{"compound": "O vacancy with added 2 H near the interface of amorphous SiO2 on amorphous InGaZnO4 (model 2)", "system": "at a depth of 1.7 Å in amorphous SiO2 from interface 1", "method": "DFT-HSE06", "remark": "one site in one model", "net spin moment (charge state 0) [μB]": 0.00}
{"compound": "1H-AlCaSi", "system": "r2SCAN-optimized geometry", "method": "PBEsol + Boltzmann transport with a constant mean free path", "remark": "the same calculation in r2SCAN missed its lab check; the mean Hall coefficient's sign depends on the scattering that is assumed", "ordinary weak-field Hall coefficient at 295 K (negative if electron-like) (field along a) [×10⁻¹⁰ m³/C]": -1.02, "ordinary weak-field Hall coefficient at 295 K (negative if electron-like) (field along c) [×10⁻¹⁰ m³/C]": -1.35, "ordinary weak-field Hall coefficient at 295 K (negative if electron-like) (averaged over directions) [×10⁻¹⁰ m³/C]": -1.13}
{"compound": "the reaction MoOCl4* → MoOCl3* + Cl* on Mo(110) precovered with 8.0 Cl per nm²", "system": "1.12 nm² cell", "method": "RPBE//rev-vdW-DF2", "remark": "the layer rearranges into a higher form than its reference, and a lower one may exist; only an estimate, as no saddle converged; it binds differently on the clean surface; the clean surface's value is doubtful; the top lies below the separated reactants or products", "energy of the transition state less that on the clean surface, both relative to the gas [eV]": 3.80}
{"compound": "Cu", "space_group": "Fm-3m", "system": "free-standing 0.72 nm thick (100) film, 4 atomic layers", "method": "PBEsol on rescaled r2SCAN geometries", "density of states at the Fermi level [states/(eV atom)]": 0.340}
{"compound": "gas-phase reaction ReCp(CO)2(PMe3) → ReCp(CO)2 + PMe3", "method": "ωB97M-V//PBE0-D3(BJ)", "remark": "not checked against measurements", "bond dissociation enthalpy at 298 K [kJ/mol]": 290.0, "Gibbs energy of reaction at 298 K and 1 bar [kJ/mol]": 236, "Gibbs energy of reaction at 500 K and 1 bar [kJ/mol]": 198, "Gibbs energy of reaction at 700 K and 1 bar [kJ/mol]": 160}
{"compound": "gas-phase reaction RuO4 + Si(OH)(CH3)(OSiH3)2 → RuO3(OSi(CH3)(OSiH3)2)(OH)", "system": "second reactant: a molecular model of a silanol beside a methyl; surface modeled: a low-k organosilicate", "method": "PW6B95-D3(BJ)//ωB97X-D3(BJ)", "remark": "not checked against measurements; a species has a lower, rearranged form", "reaction enthalpy at 298 K [kJ/mol]": 87.2}
{"compound": "gas-phase dissociative ionization e⁻ + BMeF → BMe + F⁺ + 2 e⁻", "method": "ωB97M-V//ωB97X-D3(BJ)", "remark": "not checked against measurements", "thermochemical threshold energy at 0 K [eV]": 23.31}
{"compound": "disordered RuO2 on Ru(0001) with an OH density of 3.8 nm⁻² (ruthenium native-oxide model)", "system": "reaction O-H* + MoF6 → O-MoF5* + HF, in-plane cell area 1.57 nm²", "method": "RPBE//r2SCAN+rVV10", "remark": "r2SCAN+rVV10 missed its lab check on barriers; a higher saddle may lie on the way; a structure isn't fully relaxed; its electronic state is in doubt; one patch of a glass that a learned potential made; the reference surface relaxed to a lower form", "activation barrier (from the adsorbed state) [eV]": 0.39, "transition-state energy (relative to the separated reactants) [eV]": 0.81}
{"compound": "a free-standing (001) film of 6 cation layers cut from polar orthorhombic (Pca21) ZrO2", "system": "polar axis c, with 1 HCl taken up on each face per 27 Å² cell, faces named by its polarization as cut", "method": "r2SCAN+rVV10", "remark": "not checked against measurements; the film left that phase as it relaxed, and what it became depends on the search; sensitive to the arrangement of H", "vacuum level at the polarization's positive face minus that at its negative face [eV]": -0.26}
{"compound": "Sr/Ta co-substituted rutile TiO2 (1 Sr and 2 Ta per 8 f.u., each replacing one Ti)", "system": "most stable ordering identified (Cm), optimized at zero stress, undistorted rutile axes labeled so that a ≤ b", "method": "DFT (LDA)", "remark": "the same calculation in r2SCAN+rVV10 missed its lab check; the cell is polar, so this may be a frozen ferroelectric's response; undoped rutile TiO2 comes out much too soft", "soft-mode frequency along a [cm-1]": 191, "soft-mode frequency along b [cm-1]": 191, "soft-mode frequency along c [cm-1]": 111, "soft-mode share of the ionic permittivity along a": 0.19, "soft-mode share of the ionic permittivity along b": 0.19, "soft-mode share of the ionic permittivity along c": 0.36}
{"compound": "[Ge(C2H3O2)(OH)4]⁻ in aqueous solution", "system": "trigonal bipyramidal, singlet, ligand bound by 1 carboxyl O; ligand, in any protonation state: acetate", "method": "ωB97M-V/SMD//B3LYP-D4 with 12 explicit outer waters", "total intrinsic atomic orbital charge on the outer waters [e]": -0.24}
{"compound": "gas-phase reaction Co(CH2CHCH2)(CO)3 → Co(CO)3 + CH2CHCH2", "method": "a collision-limit estimate on ωB97M(2)//PBE0-D3(BJ) with Lindemann falloff", "remark": "not checked against measurements; far from the other functionals", "log10 of an upper bound on the rate constant in s⁻¹ (300 °C, in 100 Pa of N2)": -14.8}
{"compound": "a-In-Zn-O (cation ratio In:Zn = 1:3)", "system": "In atom (bonded to 5 O; 3.14 Å from the defect) at an O vacancy holding one H (charge +1; as H on metal; the missing O was bonded to 1 In and 3 Zn; nearest metals In at 1.9 Å, Zn at 2.0 Å, Zn at 2.0 Å, Zn at 2.3 Å and Zn at 3.4 Å)", "method": "DFT-r2SCAN", "remark": "such values missed their lab check, which had only other elements; a learned potential made the glass; includes a lasting rearrangement of the glass", "quadrupole coupling C_Q of ¹¹⁵In [MHz]": 297, "field-gradient asymmetry η": 0.13}
{"compound": "amorphous InGaZnO4 capped with amorphous Al2O3", "system": "In atom (bonded to 6 O at 2.10 to 2.37 Å; 2.9 Å from the defect's centre; 0.6 Å into the amorphous Al2O3 from the interface) at an O vacancy with added N (charge +2; spin moment 1 μB; 2.5 Å into the amorphous Al2O3 from the interface) in a stack", "method": "r2SCAN ΔSCF on HSE06 geometries", "remark": "atoms' shifts narrowly missed their lab check; one small model of the interface; the mean of any spin-split line; includes a wider rearrangement of the stack; atoms move off their sites; the band offset between the layers probably has the wrong sign", "core-level In 3d binding-energy shift (relative to the mean line inside the amorphous InGaZnO4 without the defect) [eV]": 0.87}
{"compound": "EtSH adsorbed on α-cristobalite SiO2(101) with 4.9 Si-CH3 per nm²", "system": "molecular adsorbate, areal density 0.61 nm⁻²", "method": "r2SCAN+rVV10", "shortest nonbonded distance from adsorbate H to surface O [Å]": 2.38}
{"compound": "the reaction Al(CH3)2Cl* → Al(CH3)2* + Cl* on Al-terminated RuAl(100)", "method": "RPBE//rev-vdW-DF2", "activation barrier from the adsorbed reactant [eV]": 0.46, "energy of the transition state relative to the gas-phase reactant [eV]": -0.42}
{"compound": "amorphous In-Ga-Zn oxide (In:Ga:Zn = 2:1:2)", "system": "Zn atom (bonded to 3 O and 1 H; to 4 O without the defect; 1.87 Å from the defect) at an O vacancy holding one H (charge -1; as H on metal; the missing O was bonded to 1 In, 1 Ga and 1 Zn; nearest metals Ga at 1.9 Å, Zn at 1.9 Å, In at 2.2 Å, In at 3.5 Å and Ga at 3.5 Å)", "method": "LAK on r2SCAN geometries", "remark": "such values missed their lab check; a learned potential made the glass; it may ionize in a larger cell; metals trap two of the electrons, and in HSE06 such forms are almost never as stable as charge +1; the sign means little, as η is near 1", "quadrupole coupling C_Q of ⁶⁷Zn [MHz]": 29.3}
{"compound": "α-alumina", "system": "interstitial K atom", "method": "DD-RSH-CAM", "remark": "this charge state isn't settled", "distance from the K atom to its nearest neighbour, O (charge -1) [Å]": 2.17, "distance from the K atom to its nearest neighbour, O (charge -2) [Å]": 2.22}
{"compound": "β-silicon nitride", "system": "interstitial Ta atom, charge -2, spin 1/2, about C1 symmetry, nucleus: Ta with 5 N at 2.39 to 2.69 Å and 3 Si at 2.46 to 2.70 Å, part of the defect and with the most spin", "method": "DFT-HSE06", "remark": "transition-metal guests' couplings missed their lab check; a lower, rearranged state exists; much of the isotropic part may be the PAW potential's error; the PAW potential made test molecules' isotropic parts too large; the orbital term is left out, and may be large; the isotropic part lacks core polarization; in a test radical the isotropic part was over 25% off the all-electron value", "isotropic ¹⁸¹Ta hyperfine coupling a [MHz]": 723}
{"compound": "MgF2(110)", "system": "ligand transfer F* + Hacac → acac* + HF, which hands acac to a top Mg atom (originally bonded to 5 F), 1.58 nm² cell", "method": "r2SCAN+rVV10", "remark": "the product has a lower form", "length of the new O-Mg bond in the product [Å]": 1.91}
{"compound": "coherently strained Al0.5Ga0.5N on GaN(0001)", "system": "Ga atom (bonded to 4 N at 1.95 to 1.97 Å; 1.0 Å into the Al0.5Ga0.5N from the interface at the N face (000-1) of GaN) in a stack", "method": "HSE06 ΔSCF", "remark": "atoms' shifts narrowly missed their lab check; one small model of the interface; the alloy is an ordered stand-in; includes this model's interface dipole", "core-level Ga 2p binding-energy shift (relative to the mean line inside the GaN) [eV]": 0.04}
{"compound": "gaseous BiMe3", "system": "name: trimethylbismuth", "method": "PBE0-D3(BJ)//ωB97X-D3(BJ)", "remark": "not checked against measurements", "vertical ionization energy [eV]": 8.30}
{"compound": "reaction Ru(C2H5)Cp(CO)2* → RuCp(CO)2* + C2H5* on Ru(0001) precovered with 10.1 O per nm²", "system": "slab cell with a surface area of 1.59 nm²", "method": "r2SCAN+rVV10//rev-vdW-DF2", "remark": "the same calculation in rev-vdW-DF2 missed its lab check on clean surfaces' barriers; it binds differently on the clean surface", "energy of the transition state less that on the clean surface, both relative to the gas [eV]": 2.32}
{"compound": "amorphous In-Ga-Zn oxide (In:Ga:Zn = 4:2:3)", "system": "O atom (bonded to 2 In and 1 Ga; to 3 In and 1 Ga without the defect; 3.75 Å from the defect) at interstitial H (charge -1; as a hydroxyl; nearest metals Zn at 2.4 Å, Ga at 2.5 Å, Zn at 3.0 Å, In at 3.2 Å and Ga at 3.3 Å)", "method": "HSE06 on r2SCAN geometries", "remark": "such values missed their lab check; a learned potential made the glass; it may ionize in a larger cell; metals trap two of the electrons, and in HSE06 such forms are almost never as stable as charge +1; includes a lasting rearrangement of the glass", "quadrupole coupling C_Q of ¹⁷O [MHz]": 5.25}
{"compound": "Zr-doped tetragonal HfO2 (P42/nmc, 25% cation substitution) with dopants sequentially filling adjacent cation planes perpendicular to the a axis of the polar phase", "system": "fully relaxed Hf24Zr8O64 supercell", "method": "HSE06 on r2SCAN+rVV10 geometries", "remark": "the same calculation in r2SCAN+rVV10 missed its lab check", "energy relative to the polar Pca21 phase [meV per formula unit]": 65.5}
{"compound": "Zr5Pd9P7", "space_group": "Amm2", "system": "r2SCAN structure, axes a < c < b", "method": "PBEsol + Boltzmann transport with a constant mean free path", "remark": "not checked against measurements", "transverse orbital magnetoresistance Δρ/ρ (averaged over three axes, with field times mean free path at 100 T nm) [%]": 3.3, "transverse orbital magnetoresistance Δρ/ρ (averaged over three axes, with field times mean free path at 1000 T nm) [%]": 73, "longitudinal orbital magnetoresistance Δρ/ρ (averaged over three axes, with field times mean free path at 100 T nm) [%]": 1.6, "longitudinal orbital magnetoresistance Δρ/ρ (averaged over three axes, with field times mean free path at 1000 T nm) [%]": 27}
{"compound": "Hf0.5Zr0.5O2:Sn (Pca2₁, Sn on 6.25% of cation sites)", "system": "film orientation (001), biaxial strain 0%, alloy model: one Hf15Zr15Sn2O64 SQS, domain state: single, tensor axes: 1 = long axis, 3 = P direction from the fluorite reference", "method": "DFT-PBEsol", "remark": "not checked against measurements", "elastic constant C11 [GPa]": 346, "elastic constant C22 [GPa]": 381, "elastic constant C33 [GPa]": 369, "elastic constant C23 [GPa]": 123, "elastic constant C13 [GPa]": 99, "elastic constant C12 [GPa]": 137}
{"compound": "free-standing β-Ga2O3 (-201) slab (C2/m phase) with 6 cation layers", "system": "indices based on a 12.2 × 3.0 × 5.8 Å unit cell, 2×1 supercell, coverage of 4 HF per 45 Å² on each side", "method": "one-shot HSE06 on r2SCAN+rVV10 orbitals and geometries", "remark": "not checked against measurements; sensitive to the arrangement of H", "change in ionisation energy from the bare film (from the bulk band edge, mean of both faces) [eV]": -1.49}
{"compound": "chalcopyrite CuTlSe2", "system": "r2SCAN-optimized geometry", "method": "DFT-r2SCAN", "remark": "its Fermi surface is small, so slight doping could change this greatly; it has a gap, or nearly one, in some functional, so may be no metal", "mean Fermi velocity [×10⁵ m/s]": 2.41}
{"compound": "amorphous phase of In-Ga-Zn-O with 3:1:1 cation stoichiometry", "system": "In atom (neighbours O at 2.13, 2.14, 2.18, 2.22 and 2.29 Å; H at 1.91 Å; nearest metal Zn at 3.09 Å; 1.91 Å from the defect) at an O vacancy holding one H (charge +1; as H on metal; the missing O was bonded to 3 In; nearest metals In at 2.0 Å, In at 2.1 Å, In at 2.2 Å, In at 3.2 Å and Ga at 3.6 Å)", "method": "DFT-r2SCAN", "remark": "not checked against measurements; a learned potential made the glass; without the cell's charged background, about 0.2 eV higher per unit of positive charge; with the core hole its sign may differ", "initial-state In 1s binding-energy shift (relative to its element's mean in the defect-free film) [eV]": 0.23, "initial-state In 1s binding-energy shift (relative to the same atom without the defect) [eV]": 0.66}
{"compound": "CH3NH* dissociation to CH2NH* + H* on the RhAl(110) surface exposing both Al and Rh", "method": "harmonic transition-state theory on rev-vdW-DF2", "remark": "this method missed its lab check on barriers", "log10 of the forward rate constant in s⁻¹ (200 °C)": 5.7, "log10 of the forward rate constant in s⁻¹ (300 °C)": 6.9, "log10 of the forward rate constant in s⁻¹ (400 °C)": 7.7, "log10 of the backward rate constant in s⁻¹ (300 °C, per site at unit coverages)": 7.3}
{"compound": "Ruddlesden-Popper-type Sr4Zr3O10", "system": "unstressed P21/c structure", "method": "DFT-PBEsol", "remark": "not checked against measurements; the Ruddlesden-Popper cell can't hold tilts that may lower it", "lowest zone-center optical phonon (34-atom cell, no LO-TO splitting) [cm-1]": 66, "highest zone-center optical phonon (34-atom cell, no LO-TO splitting) [cm-1]": 770}